amorphous Si3N4 surface with 4.3 NH2 nm⁻² and 4.3 NH nm⁻², reaction Mo(CO)6 → MoC6O6(NH2)* (in which the surface's Si-N bond parts, with what it took from the surface in brackets) at a full inhibitor layer of butyltrihydroxysilane (bound by Si(nBu)(OH)3 + NH2* → SiC4H11O3* + NH3; 3.4 per nm²), less one molecule per cell,, supercell area 1.16 nm², p_gas = 10 Pa | transition-state theory on rev-vdW-DF2//r2SCAN+rVV10 (remark: not checked against measurements; its edge-sharing tetrahedra may be unusually reactive; one patch of a glass that a learned potential made; the product can fall back, so it assumes a further step that takes 1 s; the reference layer relaxed to a lower form; the slab has a lower form; with estimated vibrations) | log₁₀ of the net reaction rate per surface site (s⁻¹) at 150 °C, side reactions ignored: -19.9 | log₁₀ of the net reaction rate per surface site (s⁻¹) at 250 °C, side reactions ignored: -18.7 | log₁₀ of the net reaction rate per surface site (s⁻¹) at 350 °C, side reactions ignored: -17.8